Computed values

AM05 run on hexagonal molybdenum monophosphide (#194) finished: electronic DOS in a window of about ±0.4 eV centered on the Fermi energy = 0.413 states/eV per atom